First-principles data

Formula; Space group; Case; Method; Remark; Result
O loss from adsorbed HCHO to give CH2* and O* on Mo(110) after preadsorption of 2.3 C5H5 per nm²; -; lateral cell area: 1.75 nm²; harmonic transition-state theory on rev-vdW-DF2; "this method missed its lab check on clean surfaces' barriers; any barrier to entering the layer is left out"; log10 of the reaction probability per collision from the gas (300 °C, if the layer doesn't block it) 0.0
trigonal Ni2Al3; P-3m1, No. 164; Ta diffusion by exchange with a vacancy, at a Ni lattice site with a paired Ni vacancy, rich limits bounded by the pure elements or by spontaneously forming vacancies, no competing compounds included; RPBE on r²SCAN geometries; "the same calculation in r2SCAN missed its lab check; may not be converged with the cell's size; an upper bound; diffusion in real samples may be far faster"; "activation energy of diffusion with equilibrium vacancies (Ni-rich) 2.74 eV; activation energy of diffusion with equilibrium vacancies (Al-rich) 1.26 eV"
non-crystalline In2O3; -; "O atom (bonded to 4 In; 2.69 Å from the defect) at an O vacancy holding one H (charge +1; as H on metal; the missing O was bonded to 4 In; nearest metals In at 2.1 Å, In at 2.1 Å, In at 2.4 Å, In at 2.5 Å and In at 3.5 Å)"; DFT-r2SCAN; "not checked against measurements; a learned potential made the glass; without the cell's charged background, about 0.2 eV higher per unit of positive charge; with the core hole its sign may differ"; "initial-state O 1s binding-energy shift (relative to its element's mean in the defect-free film) 0.49 eV; initial-state O 1s binding-energy shift (relative to the same atom without the defect) 0.12 eV"
gas-phase dissociative ionization e⁻ + MgCl(SMe) → MgCl + SMe⁺ (rearranged) + 2 e⁻; -; -; ωB97M-V//ωB97X-D3(BJ); not checked against measurements; thermochemical threshold energy at 0 K 11.08 eV